Simulation summary

DFT (LDA) predicts that the magnesium copper zinc oxide Mg2CuZnO4 (P4/mmm) (on the lattice of Mg2CdZnO4) has a net magnetic moment μ of 0.00 μB/atom.

DFT (LDA) gives the Co-Pt-Ni compound Co2PtNi (Cmmm) a net magnetic moment μ of 1.09 μB/atom.

DFT (LDA) gives the W-Mn compound W3Mn (R-3m) (remark: doubtful) a net magnetic moment μ of 0.27 μB/atom.

DFT (PBEsol) predicts that the Fe-Co-Pt compound Fe6CoPt5 (P4/mmm) (on the lattice of Fe6CoNi5) has a net magnetic moment μ of 1.33 μB/atom.